Calculated properties

Cu₃Ge (copper germanide) (I4/mmm), (1 0 0) slab, 7.3 Å thick layer by HISS => density of states within about 0.2 eV of the Fermi level 0.217 states/eV per atom